First-principles data

DFT-HSE06 gives NbW4CrN6 (P-6m2) (spins alternating (0001) planes) a magnetic moment of 0.00 μB/atom. DFT-HSE06 gives wurtzite indium phosphide (-2.4% biaxial strain in the (10-10) plane, other dimensions held) a mean distance to the nearest neighbour of 2.511 Å, a shortest distance from P to its first shell of neighbours of 2.511 Å and a longest distance from P to its first shell of neighbours of 2.520 Å. SevenNet-0 (machine-learned potential) predicts that Pd4NiAgIn6 (I4/mmm) has a volume of 18.1 Å³/atom. mBJ predicts that In2GaAlO6 (Cm) (-0.5% biaxial strain in the (010) plane) has an electron effective mass of 0.35 m_e.